First-principles data

According to r2SCAN+rVV10, Na4W5S20 [P1] has a shear modulus μ of 14 GPa and an elastic modulus (E) of 36 GPa.
According to r2SCAN+rVV10, tetragonal AlAs2Cs2Li [P-4m2] has a shear modulus μ of 20 GPa and an elastic modulus (E) of 48 GPa.
According to DFT-r2SCAN, rhombohedral Al2N4O2Ti3 [R-3m] has a shear modulus μ of 89 GPa and an elastic modulus (E) of 215 GPa.
At the DFT-r2SCAN level, rhombohedral CsS4SnY4 [R-3m] shows a shear modulus μ of 26 GPa and an elastic modulus (E) of 67 GPa.
According to DFT-r2SCAN, Sr8NiFe6RhO24 [P4/mmm] has a shear modulus μ of 95 GPa and an elastic modulus (E) of 238 GPa.
According to DFT-r2SCAN, trigonal Zr5In2C3H2 [P3m1] has a shear modulus μ of 69 GPa and an elastic modulus (E) of 176 GPa.
At the DFT-r2SCAN level, monoclinic AlGdMg11O36Si11 [Pm] shows a shear modulus μ of 120 GPa and an elastic modulus (E) of 304 GPa.
At the r2SCAN+rVV10 level, Sr7PbS8 [P4/mmm] shows a shear modulus μ of 35 GPa and an elastic modulus (E) of 86 GPa.
According to r2SCAN+rVV10, tetragonal Hg3Re4Ti5 [P4/mmm] has a shear modulus μ of 33 GPa and an elastic modulus (E) of 92 GPa.
According to r2SCAN+rVV10, rhombohedral AsBO3 [R3] has a shear modulus μ of 20 GPa and an elastic modulus (E) of 51 GPa.
According to DFT-r2SCAN, orthorhombic Ta3N5 (tantalum(V) nitride) [Cmcm] has a shear modulus μ of 109 GPa and an elastic modulus (E) of 286 GPa.
At the r2SCAN+rVV10 level, rhombohedral GeLa6Te7 [R3] shows a shear modulus μ of 31 GPa and an elastic modulus (E) of 79 GPa.
According to DFT-r2SCAN, monoclinic Al40BiN39 [Cm] has a shear modulus μ of 123 GPa and an elastic modulus (E) of 305 GPa.
At the r2SCAN+rVV10 level, monoclinic Bi2LiNaSe4 [P2/m] shows a shear modulus μ of 25 GPa and an elastic modulus (E) of 63 GPa.
At the r2SCAN+rVV10 level, tetragonal BiFO2Zn [P4mm] shows a shear modulus μ of 32 GPa and an elastic modulus (E) of 85 GPa.
According to r2SCAN+rVV10, MgAlSbTe [Pmn21] has a shear modulus μ of 20 GPa and an elastic modulus (E) of 53 GPa.
According to DFT-r2SCAN, hexagonal N3Ti2V [P63/mmc] has a shear modulus μ of 189 GPa and an elastic modulus (E) of 457 GPa.
At the DFT-r2SCAN level, orthorhombic MgPt3Sn5 [Imm2] shows a shear modulus μ of 36 GPa and an elastic modulus (E) of 97 GPa.
According to DFT-r2SCAN, Ta6Ru6SiTe23 [Cm] has a shear modulus μ of 15 GPa and an elastic modulus (E) of 37 GPa.
At the r2SCAN+rVV10 level, monoclinic Cu2Se2SiTe [Cc] shows a shear modulus μ of 31 GPa and an elastic modulus (E) of 81 GPa.
At the r2SCAN+rVV10 level, tetragonal AgI2In [I4/mcm] shows a shear modulus μ of 9 GPa and an elastic modulus (E) of 25 GPa.
At the DFT-r2SCAN level, Ta5C4H [I4/m] shows a shear modulus μ of 197 GPa and an elastic modulus (E) of 486 GPa.
At the DFT-r2SCAN level, Ti4PdZnGa10 [P4/mmm] shows a shear modulus μ of 64 GPa and an elastic modulus (E) of 163 GPa.
According to DFT-r2SCAN, triclinic Cs8O35Si6TeTi6Zr4 [P1] has a shear modulus μ of 34 GPa and an elastic modulus (E) of 84 GPa.
At the DFT-r2SCAN level, orthorhombic AgO8Ta3 [Ibam] shows a shear modulus μ of 88 GPa and an elastic modulus (E) of 234 GPa.
According to DFT-r2SCAN, orthorhombic O11V2W2 [Amm2] has a shear modulus μ of 26 GPa and an elastic modulus (E) of 64 GPa.
According to r2SCAN+rVV10, monoclinic As22MoScSe24Te12 [Pm] has a shear modulus μ of 19 GPa and an elastic modulus (E) of 46 GPa.
According to r2SCAN+rVV10, tetragonal In15RuSb16 [I-4m2] has a shear modulus μ of 19 GPa and an elastic modulus (E) of 50 GPa.
At the DFT-r2SCAN level, tetragonal Al2B2Fe [P4/mbm] shows a shear modulus μ of 136 GPa and an elastic modulus (E) of 332 GPa.
At the DFT-r2SCAN level, monoclinic LiO6SnWY [P21] shows a shear modulus μ of 39 GPa and an elastic modulus (E) of 97 GPa.
At the DFT-r2SCAN level, SrPt2O5 [P42/mnm] shows a shear modulus μ of 69 GPa and an elastic modulus (E) of 180 GPa.
According to DFT-r2SCAN, rhombohedral H7Si14C14O3 [R-3] has a shear modulus μ of 54 GPa and an elastic modulus (E) of 128 GPa.